DFT results

formula & space group & system & method & remark & result \\
\hline
PbCdSn2Se3S & Cm & - & GGA-PBEsol & - & density 6.773 g/cm³; ⟨d$_{NN}$⟩ 2.846 Å; a 13.64 Å; b 4.152 Å; c-axis length 7.260 Å; conventional unit-cell parameter β 99.80 ° \\
Ca3La3Sn4 & Amm2 & - & GGA-PBEsol & - & density of states within about 0.4 eV of the Fermi energy 0.651 states/eV per atom \\
Sc$_{4}$GaTe$_{2}$Se & P2/m & neutral interstitial Te, 32-site supercell, all Δμ = 0 relative to the elemental phases & HSE & doubtful: it includes the strain energy of another functional's geometry & E$_{form}$ 2.13 eV \\
SrAg$_{6}$As$_{2}$ (strontium silver arsenide) & P4/mmm & neutral Sr on the Ag site (site 3 of 3), 36-atom simulation cell & r²SCAN+SOC & - & density of states within about 0.4 eV of the Fermi energy 0.311 states/eV per atom \\
BaInCrF$_{6}$ (barium indium chromium fluoride) & P3m1 & neutral Cr-site vacancy, 54-atom simulation cell & GGA-PBEsol & doubtful: the moment doesn't fit the electron count, so bands are partly filled on this k-mesh & total spin moment per cell 12.23 μ_B; maximum site-projected spin moment 2.454 μ_B \\
Sr2ScO3F & P4/nmm & - & HSE & - & atomic volume 15.1 A^3/atom \\
intermetallic SrCaMg$_{4}$Pt$_{2}$ & Pm & - & HSE & - & calculated energy band gap 0.00 eV \\
(100)-oriented Cs$_{2}$TeCl$_{4}$Br$_{2}$ surface & I4/mmm & 11.3 Å thick & TASK & - & VBM depth below vacuum 6.52 eV \\
HfTaS2Se2 & C2/m & - & r²SCAN+D3(BJ) & - & atomic volume 22.3 A^3/atom \\
ZrTaC & C2/m & (110) surface, 6.1 Å film & GGA-PBEsol & - & vacuum work function 3.04 eV \\
Ag$_{4}$Cl$_{3}$Br & I$\bar{4}$2m & Te replacing Cl (site 2 of 2), 1/12 substitution & HSE & doubtful & total spin moment per cell 1 μ_B \\
InMn2GaO6 & R3 & N substituting for O (3-fold site), 1 in 24 & GGA-PBEsol & - & ΔE$_{sub}$ 2.92 eV \\